DFT results

* reaction Ni(dmap)2* → Ni(dmap)* + dmap* on Al/Ni-terminated NiAl(110) precovered with 1.2 dmap per nm², 1.64 nm² cell, dmap: 1-dimethylamino-2-propoxide: harmonic transition-state theory on rev-vdW-DF2 (remark: this method missed its lab check on clean surfaces' barriers; the layer has a lower arrangement that the search missed; the search may have missed a lower arrangement of the layer; may be too fast, as any rise to the separated fragments isn't counted; DFT didn't follow the whole path) log10 of the forward rate coefficient in s⁻¹ at 200 °C 12.1, log10 of the forward rate coefficient in s⁻¹ at 300 °C 12.3, log10 of the forward rate coefficient in s⁻¹ at 400 °C 12.5